r²SCAN+rVV10 predicts that KNi2AlO6 (No. 148) has a total magnetic moment per atom of 0.00 μB per atom. DFT (r2SCAN) gives BaAl2Si4 (No. 139) a total magnetic moment per atom of 0.00 μB per atom. DFT (r2SCAN) gives ScHfNb2C4 (No. 160) a total magnetic moment per atom of 0.00 μB per atom. DFT (r2SCAN) predicts that Sr2BN2(N3) (No. 12) has a total magnetic moment per atom of 0.00 μB per atom. DFT (r2SCAN) predicts that TiH3 (Pnnm) has a total magnetic moment per atom of 0.00 μB per atom. DFT (r2SCAN) gives CsCl3 (P4/mmm) a total magnetic moment per atom of 0.00 μB per atom. DFT (r2SCAN) gives GdN (No. 225) a total magnetic moment per atom of 3.50 μB per atom. In the lab, it shows a saturation moment per atom of 3.5 μB. HSEsol predicts that BaYAgSe3 (No. 63) has a total magnetic moment per atom of 0.00 μB per atom. r²SCAN+D4 predicts that YCuTeS (Pnma) has a total magnetic moment per atom of 0.00 μB per atom. DFT (r2SCAN) gives YPtSn (No. 44) a total magnetic moment per atom of 0.00 μB per atom. r²SCAN+rVV10 predicts that NaMn2AgBi2 (No. 99) has a total magnetic moment per atom of 0.00 μB per atom. DFT (r2SCAN) gives Pt5IrO8 (No. 115) (remark: the magnetic order is undecided) a total magnetic moment per atom of 0.07 μB per atom. DFT (r2SCAN) predicts that MnU2O2Se3 (No. 139) has a total magnetic moment per atom of 1.12 μB per atom. DFT (r2SCAN) gives KNb4O6 (No. 123) a total magnetic moment per atom of 0.00 μB per atom. DFT-PBE predicts that Sc2Hf5O13 (No. 12) has a total magnetic moment per atom of 0.00 μB per atom. DFT (r2SCAN) gives Ta7Ni16Be6 (No. 225) a total magnetic moment per atom of 0.00 μB per atom.